compound, space group, system, method, remark, calculated energy band gap [eV], expt.
AlB3N3P, Pmm2, -, HSE06@PBE, -, 2.46, -
ordered Ge2.5Sn0.5N4, Pm, -1% biaxial strain parallel to (100), HSE06, -, 2.79, -
Nb2LiKO6, R32, at 8 gigapascals, HSE06@PBE, -, 3.95, -
NaFeSn2O6, C2/c, -, r²SCAN, not the ground state, 1.56, -
aluminium tantalate (AlTaO4), C2/m, -, PBE, -, 4.08, -
ordered In0.5Al0.5Sb, P-4m2, -, HSE06@PBE, -, 1.33, -
tetragonal perovskite strontium hafnium oxide, -, -, HSEsol, -, 5.69, "SrHfO3 (cubic perovskite, Pm-3m): band gap 6.1 eV"
8H-zinc(II) sulfide, -, -, PBEsol+D3, -, 2.42, band gap 3.83 eV (8H)
ordered In0.5Al0.5N, P3m1, -, HSEsol, -, 1.69, "In0.5Al0.5N (alloy, wurtzite, P63mc): optical gap 2.56 eV (film, sputtered on sapphire, degenerate n-type 10^20-10^21 cm-3, Burstein-Moss shifted)"
Pt2GeSi, Pmc21, -, r²SCAN, -, 0.00, -
gold (Au), -, -, AM05, -, 0.00, "band gap 0 eV (a metal, no gap)"
Li7Mn4CoO12, C2, -, LDA, not the ground state, 0.00, -
TiSnN2Cl2, Pmm2, -, LDA, -, 1.28, -
lead zirconate titanate 50/50 (Pb2ZrTiO6), P4/mmm, -, PBE, -, 2.26, -
MoW3Se6Te2, P3m1, -, LDA, -, 0.56, -
Sn2Rb2O5, P4/mmm, +2.4% strain applied along the [100] axis, LAK, -, 0.00, -
ordered Sn1.5Ge1.5As4, R3, -, HSE06, "doubtful: the step to a band edge, which was taken from another method's bands, may not hold here", 0.34, -
ordered Hf0.6Zr0.4N, C2/m, -2.4% strain applied along the [001] axis, PBEsol, -, 0.00, -
SnPb2SeTe2, P-3m1, -, TPSS, -, 0.39, -
GaIn3Te2Se2, P3m1, +1% biaxial strain parallel to (0001), PBE+D3(BJ), doubtful: the gap is so narrow that the bands may be crossed or inverted, 0.04, -
zinc-blende cadmium(II) sulfide, -, +1.5% biaxial strain parallel to (111), GW (G₀W₀@PBE), -, 1.81, "unstrained CdS (sphalerite, F-43m): band gap 2.42 eV (298 K)"
Cu5Ag2Mn3, P4/mmm, same cell size and shape as Mn3Ag2Zn5, rSCAN, -, 0.00, -
AgIn, P-6m2, +2.25% uniaxial strain along [11-20], r²SCAN, -, 0.00, -
AlGa2P2Sb, I-4m2, -, GW (G₀W₀@PBE), -, 1.13, -